| Formula | Case | Method | Remark | Result |
|---|---|---|---|---|
| amorphous HfO2 with 6.7 OH/nm² | reaction O-H* + Hf(OtBu)4 → O-Hf(OtBu)3* + tBuOH (Hf(OtBu)4 = tetrakis(tert-butoxo)hafnium) at a full inhibitor layer of aniline (bound by aniline + OH* → C6H6N* + H2O; 4.2 per nm²), A = 1.19 nm² per cell | r2SCAN+rVV10 | not checked against measurements; a surface atom is drawn up, over an unknown barrier; one patch of a glass that a learned potential made | E(adsorbed products) − E(separated reactants) 1.12 eV |
| amorphous Si3N4 surface with 4.3 NH2 nm⁻² and 4.3 NH nm⁻² | reaction NH2* + MeSO3H → O3SMe* + NH3 (MeSO3H = methanesulfonic acid), A = 1.16 nm² per cell | rev-vdW-DF2//r2SCAN+rVV10 | not checked against measurements; its edge-sharing tetrahedra may be unusually reactive; one patch of a glass that a learned potential made; the slab has a lower form | E(adsorbed products) − E(separated reactants) -1.28 eV; net reaction energy with reactants and products at infinite separation -0.96 eV; desorption energy of the gaseous by-product 0.32 eV |
| *CHOH → *COH + *H over Ru(10-15) | - | RPBE//rev-vdW-DF2 | not checked against measurements | reaction energy relative to isolated adsorbed species, without coadsorbate interactions -0.35 eV |
| elementary step AlH(CH3)* + * → Al(CH3)* + H* on θ-CuAl2(001) with Al termination | - | rev-vdW-DF2 | this method puts whole depositions too far uphill | reaction energy relative to isolated adsorbed species, without coadsorbate interactions 0.34 eV |